DFT results

tetragonal Pr2VO4(AsO4) [I-4m2] / DFT-r2SCAN / ρ_calc 5.04 g cm⁻³ / decomposition energy (negative if stable) 2 meV atom⁻¹